Computed values

interstitial molecular O$_2$ in low-density amorphous InGaZnO$_4$ (ρ = 5.53 g/cm³) (at a site next to a void, relaxing in charge state 0 to triplet O$_2$ with one O not bonded to any metal and the other bonded to Zn at 2.38 Å, Fermi level at the CBM, relative to O$_2$ gas) was studied in DD-PBE0 (remark: a learned potential made the glass; not checked against measurements, and a related check on crystals missed; without dispersion; one site in one model), where its formation energy at charge 0 equals 1.05 eV, its formation energy at charge -1 equals 0.03 eV and its formation energy at charge -2 equals -0.60 eV. Within r2SCAN+rVV10, the reaction Ge-H* + SiMe3(NMe2) → Ge-NMe2* + SiHMe3 (ligand's swap with surface hydrogen) on Ge(100)-(2×1):H, one H per surface dimer atom (1.28 nm² supercell) (remark: not checked against measurements) is found to have a binding energy before reaction (negative if bound) of -0.45 eV, an E$_{rxn}$ (separated products vs. separated reactants) of 0.35 eV, a reaction energy to the adsorbed product state, referenced to the separated reactants, before desorption of 0.07 eV and an energy needed to release the adsorbed product into the gas phase of 0.29 eV. nitrogen substituting for oxygen in amorphous indium gallium oxide with In:Ga = 2:1 (O site originally coordinated by two Ga at 1.92 and 1.93 Å and two In at 2.12 and 2.17 Å) was studied in DD-PBE0 (remark: a learned potential made the glass; not checked against measurements, and a related check on crystals missed; one site in one model), where its reaction energy for filling the oxygen vacancy with ½N$_2$ (charge state 0 → -1, Fermi level at the CBM, negative if favorable) equals -0.52 eV and its reaction energy for filling the oxygen vacancy with ½N$_2$ (charge state +2 → -1, Fermi level at the CBM, negative if favorable) equals -0.66 eV. A substitutional nitrogen dopant adjacent to a substitutional platinum dopant (NSi–PtSi) in Si (charge 0, spin 1/2, about C1 symmetry, nucleus: Pt with 3 Si at 2.33 to 2.37 Å and 1 N at 2.48 Å, part of the defect and with the most spin) was studied in r2SCAN on HSE06 geometries (remark: transition-metal guests' couplings missed their lab check; this charge is never the stable one; much of the isotropic part may be the PAW potential's error; the orbital term is left out, and may be large; in a test radical the isotropic part was over 25% off the all-electron value), where its A$_{iso}$(¹⁹⁵Pt) equals -387 MHz.